First-principles data

- zinc-blende GaAs, complex formed by an arsenic vacancy and boron on the gallium site, charge 0, spin 1/2, about Cs symmetry, nucleus: B with 3 As at 2.06 to 2.07 Å, part of the defect and with the most spin: DD-PBE0 on HSE06 geometries (remark: this charge is never the stable one) a_iso(¹¹B) 103 MHz, ¹¹B anisotropic hyperfine constant b (A∥ = a + 2b) 28.9 MHz, nuclear quadrupole coupling constant of ¹¹B 0.40 MHz, net unpaired spin inside the atomic Voronoi polyhedron 0.555 electrons
- h-BN, silicon on the boron site, at the measured lattice, charge 0, spin 1/2, about C3v symmetry, nucleus: B with 3 N at 1.44 to 1.45 Å, 4.4 Å from the atom with the most spin, mean of 3 alike: PBEsol on HSE06 geometries a_iso(¹¹B) 0.18 MHz, ¹¹B anisotropic hyperfine constant b (A∥ = a + 2b) 0.20 MHz, nuclear quadrupole coupling constant of ¹¹B 3.44 MHz, net unpaired spin inside the atomic Voronoi polyhedron 0.002 electrons
- zircon-type HfSiO4, complex formed by boron on the silicon site and boron on the silicon site, charge -1, spin 1/2, about C1 symmetry, nucleus: B with 4 O at 1.44 to 1.63 Å, part of the defect, 1.63 Å from the atom with the most spin: DD-PBE0 on HSE06 geometries (remark: this charge is never the stable one) a_iso(¹¹B) -13.1 MHz, ¹¹B anisotropic hyperfine constant b (A∥ = a + 2b) 2.90 MHz, nuclear quadrupole coupling constant of ¹¹B 1.84 MHz, net unpaired spin inside the atomic Voronoi polyhedron -0.013 electrons
- diamond-cubic Ge [Fd-3m, cubic], complex formed by a substitutional sulfur impurity and a substitutional boron impurity, at the measured lattice, charge 0, spin 1/2, about Cs symmetry, nucleus: B with 1 S at 2.01 Å and 3 Ge at 2.13 to 2.18 Å, part of the defect, 4.16 Å from the atom with the most spin: PBEsol on HSE06 geometries a_iso(¹¹B) 5.07 MHz, ¹¹B anisotropic hyperfine constant b (A∥ = a + 2b) 1.66 MHz, nuclear quadrupole coupling constant of ¹¹B 0.97 MHz, net unpaired spin inside the atomic Voronoi polyhedron 0.028 electrons
- MgO [Fm-3m], B on Mg's site next to B on Mg's site, charge +1, spin 1/2, about C2 symmetry, nucleus: B with 3 O at 1.43 to 1.49 Å, 1 B at 1.82 Å and 3 Mg at 2.43 to 2.44 Å, part of the defect and with the most spin, mean of 2 alike: r²SCAN on HSE06 geometries (remark: this charge is never the stable one; in a test radical the isotropic part was over 25% off the all-electron value) a_iso(¹¹B) 193 MHz, ¹¹B anisotropic hyperfine constant b (A∥ = a + 2b) 28.9 MHz